DFT results

r2SCAN+rVV10 run on hydroxylated wurtzite ZnO(0001), with 5.6 bridging OH per nm², surface O atom (bonded to 2 Zn, and to Zn of the adsorbate; 0.2 Å above the adsorbate-free surface's top heavy atom) beside the adsorbed product of the step O-ZnMe* + H2O → O-Zn(OH)* + CH4 (earlier: ZnMe2 binds at O-H and loses Me as CH4), coverage 0.92 per nm² (remark: the slab has an unscreened polarization field; the product may have lower forms) finished: smallest bonded O–Zn distance = 2.03 Å, max. O-Zn bond distance = 2.05 Å, length of the O-Zn bond to the adsorbed species = 1.85 Å